Computed values

monoclinic HfO2 (P21/c, monoclinic), Ta at an interstitial site, charge 0, spin 1/2, about C1 symmetry, nucleus: Hf with 7 O at 2.02 to 2.23 Å, 3.35 Å from the atom with the most spin
functional: PBEsol on HSE06 geometries
remark: hardly checked against measurements for such a metal; the orbital term is left out, and may be large; the isotropic part lacks core polarization
Hf-177 isotropic HFCC: 9.62 MHz
¹⁷⁷Hf dipolar HFC A_dip (A∥ = A_iso + 2A_dip): 0.23 MHz